First-principles data

A surface Co atom (bonded to H and 9 Co; level with the adsorbate-free surface's top heavy atom; one of 2 alike) beside reacted Si2H6 (split into H4Si2 (on Co) and 2 × H (on Co)) on clean Co(0001) surface (1.19 nm⁻² coverage) was studied in r²SCAN ΔSCF on r²SCAN+rVV10 geometries (remark: its lab check passed, but had no case like this; other products may be lower; about the mean of a spin-split line), where its core-level Co 2p3/2 binding-energy shift (relative to the substrate's own line) equals -0.03 eV, its initial-state part of the Co 2p3/2 shift (relative to the substrate's own line) equals -0.04 eV and its final-state (screening) part of the Co 2p3/2 shift (relative to the substrate's own line) equals 0.01 eV.
Within RPBE ΔSCF on r²SCAN+rVV10 geometries, a surface Co atom (bonded to 7 Si, and to Cl of the adsorbate; 0.5 Å below the adsorbate-free surface's top heavy atom) beside adsorbed atomic Cl on CoSi2(111) (bare, Si-Co-Si termination) (0.91 nm⁻² coverage) (remark: its lab check passed, but had no case like this) is found to have a core-level Co 2p3/2 binding-energy shift (relative to the substrate's own line) of -0.33 eV.